DFT results

Compound; Symmetry; Functional; Remark; Result; experimental value
CaO2; Pa-3; r2SCAN+rVV10; -; "density 3.05 g/cm³; energy above competing phases 69 meV/atom; cohesive energy 4.79 eV/atom"; CaO2 (I4/mmm): density = 3.23 g/cm³
Nb3V2Ga3H; P6_3/mcm; r²SCAN; -; "density 7.74 g/cm³; cohesive energy 4.78 eV/atom; states at Fermi level 0.653 per eV per atom"; -
Ba3AsBr3; P2/m; r²SCAN; -; electronic permittivity by r2SCAN 4.55; -
LiRh6B4; P-6m2; r²SCAN; -; energy of formation -0.26 eV/atom; -
NaAlTe2; I4/mcm; r²SCAN; -; electronic permittivity 6.62; -
LaTcGeSi; Cmcm; r²SCAN; the magnetic order is undecided; net moment 0.00 μB/atom; -
TaRuZn; P4/mmm; a learned potential, which relaxed it where DFT didn't; -; "volume, as a learned potential alone relaxes it 15.02 Å³ per atom; formation energy, as a learned potential alone relaxes it -0.257 eV per atom; energy above rivals, as a learned potential alone relaxes it 75 meV per atom"; -
TiNF; P4/nmm; r²SCAN; -; electronic permittivity 7.94; -
LiTi2In3; P4/mmm; r²SCAN; -; energy of formation -0.27 eV/atom; -
CaB2O4; C2/c; r²SCAN; -; "density 2.72 g/cm³; energy above competing phases 25 meV/atom; cohesive energy 6.60 eV/atom"; CaB2O4 (II, Pccn): density = 2.885 g/cm³ (high-pressure form)
PdSeS; P21; r2SCAN+rVV10; -; net moment 0.00 μB/atom; -
YInSb2O8; P2/c; r²SCAN; -; mean electron mass 0.32 m_e; -
MoPSe2; P-3m1; HSE06; -; calculated band gap 1.19 eV; -
Sr2ScVO6; C2/m; r²SCAN; -; energy of formation -3.25 eV/atom; -
Li2Pt; P6/mmm; r²SCAN; -; "density 8.68 g/cm³; energy above competing phases -53 meV/atom; cohesive energy 3.50 eV/atom; states at Fermi level 0.22 per eV per atom"; -
SrS3; P-42_1m; PET-OMAD, quasi-harmonic to first order (on a structure that the potential relaxed and DFT didn't); -; "mean linear thermal expansion at 300 K by a learned potential 23.0 10⁻⁶/K; mean Grüneisen parameter at 300 K by a learned potential 1.71; thermal expansion along a at 300 K by a learned potential 21.5 10⁻⁶/K; thermal expansion along b at 300 K by a learned potential 21.5 10⁻⁶/K; thermal expansion along c at 300 K by a learned potential 25.9 10⁻⁶/K"; -